Calculated properties

| compound | case | functional | remark | gallium-71 quadrupolar coupling C_Q [MHz] |
|---|---|---|---|---|
| InGaZnO4 with an amorphous structure | Ga atom (bonded to 5 O; 3.88 Å from the defect) at interstitial H (charge -1; as H on metal; nearest metals In at 2.1 Å, In at 2.1 Å, Zn at 2.7 Å, Ga at 2.7 Å and In at 2.7 Å) | LAK on r2SCAN geometries | such values missed their lab check; a learned potential made the glass; usually not the lowest form at this charge; the sign means little, as η is near 1 | -20.2 |